Simulation summary

ordered W0.5Mo0.5Se2, 2D sheet
functional: PBE0@PBE
calculated band gap: 2.65 eV

MgO (magnesium monoxide), 2D sheet
functional: DFT-PBE
formation energy: -2.28 eV per atom

monoclinic HfCSi4N8 in Pm
functional: DFT-PBEsol
density: 4.587 g/cm³
mean distance to the nearest neighbour: 1.669 Å
lattice constant a: 7.551 Å
lattice constant b: 2.926 Å
lattice constant c: 7.707 Å
β of the conventional cell: 118.1 °

rhombohedral PbHgSeTe in R3m
functional: PET-MAD-S 1.6 (machine-learned potential)
formation energy: -0.32 eV per atom

orthorhombic AuAgSn8 in C222, ε_biax = -1.5% in the (001) plane
functional: DFT-PBEsol
longest distance from Ag to its first shell of neighbours: 2.886 Å
strain normal to the (001) plane: 1.649 %

In2S3 in I41/amd, -1% biaxial strain in the (001) plane
functional: DFT (LDA)
hole mass (harmonic mean over directions): 1.136 m_e
energy relative to the unstrained cell: 0.958 meV/atom
mean in-plane stress, positive in tension: -0.646 GPa

rhombohedral ScGaO3 in R3c, keeping the ScAlO3 lattice
functional: MACE-MPA-0 (machine-learned potential)
elastic constant C44: 87.09 GPa
Poisson's ratio (Hill average): 0.347
longitudinal speed of sound in a polycrystal: 8.161 km/s
transverse speed of sound in a polycrystal: 3.953 km/s
elastic Debye temperature: 613.5 K

2H-carborundum
functional: DFT-HSE06
calculated smallest direct gap: 5.121 eV
experiment: SiC (cubic, F-43m): smallest direct gap = 6.0 eV (300 K)